{"formula": "BiPtCa", "sg": "Pnma", "xc": "r²SCAN+rVV10", "net magnetization [μ_B/atom]": 0.00}
{"formula": "La2NCl", "sg": "R-3m", "xc": "r²SCAN+rVV10", "net magnetization [μ_B/atom]": 0.00}
{"formula": "cristobalite SiO2", "sg": "P4_12_12", "xc": "r2SCAN meta-GGA", "net magnetization [μ_B/atom]": 0.00}
{"formula": "Ti2CdC", "sg": "P63/mmc", "xc": "DFT (PBEsol)", "net magnetization [μ_B/atom]": 0.00}
{"formula": "TiRuRhIn", "sg": "P42/mmc", "xc": "r2SCAN meta-GGA", "net magnetization [μ_B/atom]": 0.00}
{"formula": "ReTiSi4", "sg": "Cmmm", "xc": "r2SCAN meta-GGA", "net magnetization [μ_B/atom]": 0.00}
{"formula": "Al2HgO4", "sg": "Fd-3m", "xc": "HSE06 hybrid DFT", "net magnetization [μ_B/atom]": 0.00}
{"formula": "ZrCdBr6", "sg": "P-31c", "xc": "r²SCAN+D4", "net magnetization [μ_B/atom]": 0.00}